Computed values

RuH(PF$_{3}$)$_{2}$(a) → Ru(PF$_{3}$)$_{2}$(a) + H(a) on the Ru(0001) facet by harmonic transition-state theory on r2SCAN+rVV10//rev-vdW-DF2 (remark: the same calculation in rev-vdW-DF2 missed its lab check on barriers) → common logarithm of the rate constant of the back reaction in s⁻¹ per site, at 300 °C and unit coverages 9.0
gas-phase dissociative ionization e⁻ + CuH(hfac) → Cu(hfac)⁺ + H + 2 e⁻, hfac: hexafluoroacetylacetonato by PBE0-D3(BJ)//ωB97X-D3(BJ) (remark: not checked against measurements) → thermodynamic threshold energy at 0 K 10.43 eV
InP(110) surface carrying 4.1 adsorbed fluorine atoms per nm², with no adsorbates beforehand, reaction F(g) → F(surface), surface unit cell of 1.47 nm² by rev-vdW-DF2//r2SCAN+rVV10 (remark: r2SCAN+rVV10 missed its lab check on metals; a rebuilt layer, which a real surface needn't reach) → mean reaction energy between zero coverage and this coverage -4.45 eV
Si-O bond breaking by HF(aq) plus H$_{3}$O⁺(aq) in SiO$_{2}$ modeled as a Si(OH)$_{2}$F-OSiH$_{3}$ cluster, associative mechanism, 3 additional explicit waters, preformed etchant complex at 1 mol/L by ωB97M-V/SMD//B3LYP-D4 (remark: this method missed its lab check) → complexation free energy at 25 °C (reactant complex minus separated reactants) 25.5 kJ mol⁻¹, G(TS1) − G(separated reactants) for Si–F bond formation with H transfer at 25 °C 53.1 kJ mol⁻¹, G(first intermediate, adduct) − G(separated reactants) at 25 °C 29.8 kJ mol⁻¹, ΔG of the second intermediate vs. separated reactants (adduct, 25 °C) 29.8 kJ mol⁻¹, TS3 free energy vs. free reactants (Si-O bond rupture, 25 °C) 38.6 kJ mol⁻¹, Gibbs free energy change from the separated reactants to the product complex at 25 °C 19.1 kJ mol⁻¹